Crystal  Space group  Theory  Average linear CTE at 300 K (r2SCAN) [ppm/°C]  r2SCAN average linear TEC in the range 300–1000 K [ppm/°C]  Grüneisen γ (300 K, r²SCAN)  r2SCAN thermal pressure coefficient at 300 K [MPa/K]
rock-salt YN  Fm-3m  r2SCAN, quasi-harmonic to first order  8.5  9.4  1.81  4.24
Zr₂TcCo  Fm3̄m  r2SCAN, quasi-harmonic to first order  7.22  7.6  1.46  3.37